Computed values

With PBE, we obtain for Ba2HFCl2 (space group P-4m2) an energy of mixing from BaFCl and BaHCl in the P4/nmm structure of 0.586 meV/atom.